Simulation summary

formula, symmetry, method, result
scandium antimonide, #194, N12, DOS within ~0.2 eV of E_F 0.272 states/eV per atom; avg. Fermi velocity v_F 5.217 10⁵ m/s
Zr3S2Se2Te2, P3m1, r2SCAN+D3(BJ), D_calc 5.262 g cm⁻³; mean nearest-neighbour distance 2.679 Å; lattice constant a 3.806 Å; unit-cell edge length c 18.90 Å; mean distance between the zirconium site and the 6 closest atoms 2.719 Å